Simulation summary

The (001) face of cadmium diarsenide (P41212) (5.1-Å-thick slab) was studied in HISS, where its conduction band minimum below the vacuum level equals 3.13 eV. Within r²SCAN, SrCaScAgTe4 (P2/m) is found to have a bulk modulus of 46 GPa.